Simulation summary

Formula, Space group, Case, Method, "Proportion of states on the magnetic ions at the poorer edge of the DMFT band gap, defined as 0 if the gap is absent or set by a broad band [%]"
CoAlSi (cobalt aluminum silicide), "P21/m, no. 11", -, PBEsol+DMFT at 600 K with a fixed double counting, 0.00
Nb2Se3 (niobium selenide), "P6322, no. 182", "j: 0.15, double counting: fixed, bands: r2scan, kelvin: 600", r²SCAN+DMFT at 600 K with J = 0.15 eV and a fixed double counting, 0.00
ScMnCoSi2 (scandium manganese cobalt silicide), "P4/nmm, no. 129", "double counting: fixed, bands: pbesol, kelvin: 600", PBEsol+DMFT at 600 K with a fixed double counting, 0.00
Hf3Pd4P4 (hafnium palladium phosphide), "Pm, no. 6", -, r²SCAN+DMFT at 600 K with a fixed double counting, 0.00